First-principles data

compound, symmetry, case, method, surface energy [J m⁻²]
Zr₂Ni₂GeSb, "I4̄2d, No. 122", "(110) face, 4.2 Å film", SevenNet-l3i5 (machine-learned potential), 1.36